{"compound": "HfCl + O⁺ + 2e⁻ channel in the electron ionization of gas-phase HfOCl", "method": "ωB97M-V//ωB97X-D3(BJ)", "remark": "not checked against measurements", "thermodynamic threshold (T = 0 K) [eV]": 21.09}
{"compound": "gas-phase dissociative electron attachment e⁻ + PdCp(OH) → PdCp + OH⁻", "method": "PBE0-D3(BJ)//ωB97X-D3(BJ)", "remark": "not checked against measurements; a ground state's spin is unsure; a structure keeps a stray imaginary mode", "thermodynamic threshold (T = 0 K) [eV]": 1.12}
{"compound": "gas-phase ion-pair formation e⁻ + BCl2(SMe) → BCl(SMe)⁺ + Cl⁻ + e⁻", "method": "r²SCAN-D4//ωB97X-D3(BJ)", "remark": "not checked against measurements", "thermodynamic threshold (T = 0 K) [eV]": 8.34}
{"compound": "dissociative electron attachment to gas-phase MnO(OH)2 forming OH⁻ and MnO(OH)", "method": "CCSD(T)//ωB97X-D3(BJ)", "remark": "not checked against measurements; some of this molecule's thresholds have a large triples correction; spin-contaminated", "thermodynamic threshold (T = 0 K) [eV]": 1.63}
{"compound": "the gas-phase dissociative ionization e⁻ + AlCl(NHMe) → AlCl⁺ + NHMe + 2 e⁻", "method": "r²SCAN-D4//ωB97X-D3(BJ)", "remark": "not checked against measurements", "thermodynamic threshold (T = 0 K) [eV]": 11.28}
{"compound": "dissociation of an isolated MoCl4I molecule into MoCl3I and Cl⁻ upon capture of a free electron", "method": "ωB97M-V//ωB97X-D3(BJ)", "remark": "not checked against measurements", "thermodynamic threshold (T = 0 K) [eV]": -1.85}
{"compound": "the gas-phase dissociative ionization e⁻ + WPhCl5 → WPhCl4 + Cl⁺ + 2 e⁻", "method": "ωB97M-V//ωB97X-D3(BJ)", "remark": "not checked against measurements", "thermodynamic threshold (T = 0 K) [eV]": 14.60}
{"compound": "dissociation of an isolated RhOF2 molecule into RhOF and F⁻ upon capture of a free electron", "method": "CCSD(T)//ωB97X-D3(BJ)", "remark": "not checked against measurements; some of this molecule's thresholds have a large triples correction", "thermodynamic threshold (T = 0 K) [eV]": 0.12}